DFT (PBEsol) run on low-cristobalite SiO₂(101) (single-silanol coverage: 4.9 nm⁻²), band of the bend of OH bonded to Si (mixed with the Si-O stretch of OH bonded to Si; motion of the slab's own bonds; one mode per cell) at the reacting site before the step O-SiMe3* + SiH2Cl2 → O-SiH2Cl* + SiMe3Cl (earlier: SiMe3(NMe2) binds at O-H and loses NMe2 as HNMe2), cell area 1.6 nm² (remark: not checked against measurements; rough, from few k-points) finished: infrared intensity (per cell, summed over both in-plane directions) = 82 km/mol
r2SCAN+rVV10 run on otherwise H-covered Si(110), band of the symmetric C-H stretch of CH3 bonded to Si (one mode per cell) at the reacting site after the step SiH3CH3(g) → SiH2CH3* + H* (at two bonded surface atoms (bare Ge and bare Ge)), 1.3 nm² cell (remark: not checked against measurements; the product may have lower forms) finished: infrared intensity (per cell, field normal to the surface) = 1.8 km/mol